DFT results

| Compound | Space group | System | Theory | Remark | Result |
|---|---|---|---|---|---|
| In3AlGa2P5As | P1 | - | WC | doubtful: it includes the strain energy of another functional's geometry | energy relative to the composition-weighted average of In3Ga3P5As and In3Al3P5As in their Cm forms 0.740 meV/atom |
| GeSi5 | P3m1 | (11-20) surface, 7.8 Å film, hydrogen-capped | optB88-vdW | - | electron affinity 3.60 eV |
| CsAlO2 | I41/amd | substitutional germanium on the aluminum site, -1% (001) epitaxial strain, dopant fraction 1/8 | DFT (PBE) | doubtful: it includes the strain energy of another functional's geometry | substitution energy E_sub 5.93 eV |
| CoFe | R-3m | (11-20) surface, 7.5 Å film | DFT (PBE) | - | DOS near E_F (about ±0.2 eV) 1.174 states/eV per atom; DOS spin polarization near E_F -63.73 %; maximum site-projected spin moment 2.902 Bohr magnetons |
| InGaAl4N6 | Cm | - | DFT (PBEsol) | - | ΔE_f -1.08 eV/atom |
| Sc4AlN5 | Immm | (010) face, 4.4 Å thick layer | LAK | doubtful: it includes the strain energy of another functional's geometry | surface formation energy 1.12 J m⁻² |
| Si3GeSn2 | P3m1 | (11-20) surface, 4.1 Å film, hydrogen-capped | DFT (PBEsol) | - | electron affinity 3.12 eV |
| SnTe | R-3m | neutral tellurium-on-tin antisite defect, (0001)-oriented, in-plane biaxial strain of +0.75%, supercell size 32 atoms | DFT (PBEsol) | - | average nearest-neighbor outward relaxation at the defect site 0.058 Å; largest displacement magnitude among host-lattice atoms 0.059 Å |